Q: What does PBEsol give for the (010) surface of Ta2WCN2 (Amm2) (13.2 Å film)?
A: The workfunction is 4.27 eV.

Q: What does LDA give for the (100) surface of NiAl5 (C2/m) (6.7 Å film)?
A: The workfunction is 4.21 eV.

Task: estimate the PBE result for a (10$\bar{1}$0) slab of hexagonal FeGe (P6/mmm) (slab thickness = 10.0 Å).
Answer: workfunction 4.39 eV

Task: estimate the PBE result for the (010) surface of HfTiCSi (Pmc21) (9.6 Å film).
Answer: workfunction 3.95 eV

Q: What does PBE give for a (100) slab of IrRh$_5$ (C2/m) (slab thickness = 6.6 Å)?
A: The workfunction is 5.03 eV.

Task: estimate the PBEsol result for a (0001) slab of Mn$_3$Ir (P6$_3$/mmc) (slab thickness = 8.0 Å) (remark: doubtful).
Answer: workfunction 5.13 eV

Q: What does PBE give for a (010) slab of Ta$_2$Mo$_3$ (Fmmm) (slab thickness = 4.6 Å)?
A: The workfunction is 4.56 eV.

Q: What does PBE+D3(BJ) give for a two-dimensional structure of LaYC$_2$I$_2$ (Cm) (2-layer) (remark: doubtful)?
A: The workfunction is 4.47 eV.

Task: estimate the PBEsol result for the (001) surface of NiAu (C2/m) (17.1 Å film).
Answer: workfunction 5.29 eV

Task: estimate the LDA result for a (010) slab of TiSi (Cmmm) (slab thickness = 12.3 Å).
Answer: workfunction 3.85 eV

Experiment gives the (001) surface of Ta (Im-3m) a work function of 4.15 eV (single crystal, (001) face).
Task: estimate the PBE result for a (001) slab of bcc Ta (slab thickness = 9.8 Å).
Answer: workfunction 3.80 eV

Task: estimate the rVV10 result for a (010) slab of CrWB$_2$ (Amm2) (slab thickness = 9.1 Å) (remark: doubtful).
Answer: workfunction 5.01 eV